Calculations on C₁₅H₁₂N₂O₆ [P1̄] with r2SCAN+rVV10 yield a 2p-projected electron count per C site in the occupied bands of 2.6, an occupied C 2p band centre relative to the VBM of -4.62 eV, a 1s-projected electron count per H site in the occupied bands of 0.7, an occupied H 1s band centre relative to the VBM of -5.06 eV, a 2p-projected electron count per O site in the occupied bands of 4.5 and an occupied O 2p band centre relative to the VBM of -3.23 eV.